Calculated properties

Within LAK on r²SCAN geometries, an O atom (of a hydroxyl; neighbours In at 2.18 Å (which has 5 O), In at 2.23 Å (6 O), In at 2.52 Å (6 O); H at 0.970 Å; 0.97 Å from the defect) at interstitial H (charge +1; as a hydroxyl; nearest metals In at 2.6 Å, In at 2.6 Å, In at 2.8 Å, Ga at 3.3 Å and In at 3.3 Å) in am-InGaZnO4 (remark: such values missed their lab check; a learned potential made the glass) is found to have a ¹⁷O NMR quadrupolar coupling parameter C_Q of -6.95 MHz and an asymmetry parameter of the nuclear quadrupole interaction of 0.59.